Calculated properties

DFT-r2SCAN gives an ordered alloy with In substituting for 1 of 4 Ga atoms in gallium(III) nitride [P63mc, No. 186] (wurtzite, charge-neutral Ga3InN4 cell, space group P3m1, In occupying entire (0001) planes, (10-10)[-12-10] shear with all other stress components relaxed) a Cauchy shear stress at 1.4% shear strain of 1.30 GPa, a Cauchy shear stress at 3.5% shear strain of 3.23 GPa, a Cauchy shear stress at 7% shear strain of 6.31 GPa, a Cauchy shear stress at 10.5% shear strain of 9.12 GPa, a Cauchy shear stress at 14% shear strain of 11.5 GPa and a Cauchy shear stress at 17.5% shear strain of 13.5 GPa.